Task: estimate the HSE06 ΔSCF on r2SCAN+rVV10 geometries result for a Cl atom (in Cl5Si2; bonded to Si; one of 5 alike) of the adsorbed product of the step O-H* + Si2Cl6 → O-Si(SiCl3)Cl2* + HCl (SiCl3 = trichlorosilyl) on amorphous SiO2 with 4.1 OH per nm² (coverage 0.69 per nm²) (remark: not checked against measurements; one small patch, and a learned potential made the glass; the surface is metastable, as it has a lower form; the product may have lower forms).
Answer: core-level Cl 2p3/2 binding-energy shift (relative to Cl bonded to Si in gaseous Si2Cl6) -0.62 eV

Q: What does PBEsol ΔSCF on r2SCAN+rVV10 geometries give for a Cl atom (in Cl4Ta; bonded to Ta, and to Ir of the surface; Cl-Ta 2.56 Å, Cl-surface Ir 2.40 Å; one of 2 alike) of reacted TaCl5 (split into Cl4Ta (on Ir and O) and Cl (on Ir)) on Ir(111)-(2×2) with 0.25 ML of O in fcc sites (coverage 0.98 per nm²) (remark: not checked against measurements; other products may be lower)?
A: The core-level Cl 2p3/2 binding-energy shift (relative to Cl bonded to Ta in gaseous TaCl5, the mean over its unlike such atoms, after adding the adsorbate-free surface's work function) is -2.06 eV.

Task: estimate the HSE06 ΔSCF on r2SCAN+rVV10 geometries result for a Cl atom (bonded to Hf; accepting an H bond from O; Cl-Hf 2.50 Å) of intact adsorbed HfCl4 on Al2O3 (amorphous, 7.2 surface OH per nm²) (coverage 0.90 per nm²) (remark: not checked against measurements; one small patch, and a learned potential made the glass; the surface is metastable, as it has a lower form; a bond of the surface opens).
Answer: core-level Cl 2p3/2 binding-energy shift (relative to Cl bonded to Hf in gaseous HfCl4) -2.69 eV

Q: What does PBEsol ΔSCF on r2SCAN+rVV10 geometries give for a Cl atom (bonded to 3 Ru of the surface) of adsorbed atomic Cl on clean Ru(0001) (coverage 0.99 per nm²) (remark: not checked against measurements)?
A: The core-level Cl 2p3/2 binding-energy shift (relative to Cl bonded to H in gaseous HCl, after adding the adsorbate-free surface's work function) is -3.24 eV.

Task: estimate the PBEsol ΔSCF on r2SCAN+rVV10 geometries result for a Cl atom (bonded to Si of the surface) of reacted HCl (split into Cl (on Si) and H (on Si)) on clean (100) surface of silicon with p(2×2) ordering of buckled dimers (coverage 0.85 per nm²) (remark: not checked against measurements; other products may be lower).
Answer: core-level Cl 2p3/2 binding-energy shift (relative to Cl bonded to H in gaseous HCl) -3.43 eV

Q: What does r2SCAN ΔSCF on r2SCAN+rVV10 geometries give for a Cl atom (bonded to Si; accepting an H bond from O) of intact adsorbed Si(nPr)Cl3 on hydroxyl-covered monoclinic HfO2(-111) with OH densities of 2.3 nm⁻² (terminal) and 2.3 nm⁻² (bridging) (coverage 0.76 per nm²) (remark: not checked against measurements; at best metastable, as a reacted form is lower)?
A: The core-level Cl 2p3/2 binding-energy shift (relative to Cl bonded to Si in gaseous Si(nPr)Cl3) is -2.11 eV, the initial-state part of the Cl 2p3/2 shift (relative to Cl bonded to Si in gaseous Si(nPr)Cl3) is -0.89 eV and the final-state (screening) part of the Cl 2p3/2 shift (relative to Cl bonded to Si in gaseous Si(nPr)Cl3) is -1.22 eV.

Q: What does r2SCAN ΔSCF on r2SCAN+rVV10 geometries give for a Cl atom (in Cl3Hf; bonded to Hf; one of 3 alike) of the adsorbed product of the step N-H* + HfCl4 → N-HfCl3* + HCl on amorphous Si3N4 with 4.3 NH2 and 4.3 NH per nm² (coverage 0.86 per nm²) (remark: not checked against measurements; one small patch, and a learned potential made the glass; the surface is metastable, as it has a lower form; the product may have lower forms)?
A: The core-level Cl 2p3/2 binding-energy shift (relative to Cl bonded to Hf in gaseous HfCl4) is -3.51 eV, the initial-state part of the Cl 2p3/2 shift (relative to Cl bonded to Hf in gaseous HfCl4) is -2.38 eV and the final-state (screening) part of the Cl 2p3/2 shift (relative to Cl bonded to Hf in gaseous HfCl4) is -1.13 eV.

Q: What does r2SCAN ΔSCF on r2SCAN+rVV10 geometries give for a Cl atom (bonded to 3 Mo of the surface; one of 2 alike) of reacted Cl2 (split into 2 × Cl (on Mo)) on half-monolayer (2×1) phase of O in triply coordinated sites on Mo(110) (coverage 0.89 per nm²) (remark: not checked against measurements; other products may be lower)?
A: The core-level Cl 2p3/2 binding-energy shift (relative to Cl bonded to Cl in gaseous Cl2, after adding the adsorbate-free surface's work function) is -3.91 eV, the initial-state part of the Cl 2p3/2 shift (relative to Cl bonded to Cl in gaseous Cl2, after adding the adsorbate-free surface's work function) is -0.30 eV and the final-state (screening) part of the Cl 2p3/2 shift (relative to Cl bonded to Cl in gaseous Cl2, after adding the adsorbate-free surface's work function) is -3.61 eV.

Task: estimate the RPBE ΔSCF on r2SCAN+rVV10 geometries result for a Cl atom (bonded to Si; one of 2 alike) of intact adsorbed SiCl4 on bare (110) face of RuAl (coverage 1.00 per nm²) (remark: not checked against measurements; at best metastable, as a reacted form is lower; a charge-transfer final state, so the main line may lie higher).
Answer: core-level Cl 2p3/2 binding-energy shift (relative to Cl bonded to Si in gaseous SiCl4, after adding the adsorbate-free surface's work function) -1.34 eV

Q: What does HSE06 ΔSCF on r2SCAN+rVV10 geometries give for a Cl atom (bonded to Ta; Cl-Ta 2.35 Å) of intact adsorbed TaCl5 on amorphous InGaZnO4 with 6.9 OH per nm² (coverage 0.86 per nm²) (remark: not checked against measurements; one small patch, and a learned potential made the glass; the surface is metastable, as it has a lower form; at best metastable, as a reacted form is lower; a bond of the surface opens)?
A: The core-level Cl 2p3/2 binding-energy shift (relative to Cl bonded to Ta in gaseous TaCl5, 2.27 Å from its heavy neighbour) is -3.24 eV.